Simulation summary

crystal	symmetry	functional	rigidity modulus [GPa]	E [GPa]
CoP<sub>2</sub>O<sub>6</sub>	C2/c	r2SCAN+U	38	97
Ca<sub>2</sub>Si<sub>5</sub>N<sub>8</sub>	Cc	r2SCAN+rVV10	97	245